Calculated properties

Formula & Space group & Theory & Calculated energy gap [eV] \\
\hline
CeCdAsN & P4/nmm & DFT-HSE06 & 0.82 \\
Ba2LaNpS6 & P21/c & DFT-HSE06 & 1.84 \\
C$_{9}$H$_{12}$INO$_{3}$ & P2$_{1}$ & r2SCAN+rVV10 & 3.92 \\
SrHfSb2 & R-3m & DFT-HSE06 & 0.00 \\
Rb$_{2}$KYbF$_{6}$ & P2$_{1}$/c & DFT-HSE06 & 6.81 \\
C$_{16}$H$_{12}$N$_{6}$Pd & P2$_{1}$/c & DFT-HSE06 & 3.31 \\
RhPd$_{4}$Ag & Fddd & DFT-HSE06 & 0.00 \\
PoAt$_{2}$Br$_{6}$ & C2/c & r2SCAN+rVV10 & 1.25 \\
RbPbVO$_{4}$ & P2$_{1}$/m & DFT-HSE06 & 4.80 \\
KBeAcF$_{6}$ & P2$_{1}$/m & DFT-r2SCAN & 7.86 \\
Y3CS2 & C2/m & DFT-r2SCAN & 0.00 \\
KLu(SO$_{4}$)$_{2}$ & R$\bar{3}$ & DFT-HSE06 & 7.85 \\
KHgCrCl$_{6}$ & P$\bar{3}$1c & DFT-HSE06 & 3.93 \\
pyrite-type palladium difluoride & - & DFT-HSE06 & 3.02 \\
Na2CoF4 & Pbam & DFT-HSE06 & 5.08 \\
La$_{2}$YZnS$_{5}$ & Cmc2$_{1}$ & DFT-HSE06 & 0.00 \\
NaAl(SeO$_{4}$)$_{2}$ & C2/m & DFT-HSE06 & 5.34 \\
Ce4Mo4Al7C3 & P-1 & DFT-r2SCAN & 0.00 \\
Ti4InGe7 & I-4m2 & DFT-r2SCAN & 0.00 \\
La2YSbO7 & Imma & DFT-HSE06 & 4.53 \\
PbBiF$_{5}$ & P1 & DFT-r2SCAN & 4.89 \\
CaHf(SO4)3 & R3c & DFT-HSE06 & 6.69 \\
LaPd$_{2}$Si$_{3}$ & I4/mmm & DFT-r2SCAN & 0.00 \\
Sr$_{2}$Sc$_{2}$Ge$_{2}$O & I4/mmm & DFT-r2SCAN & 0.00 \\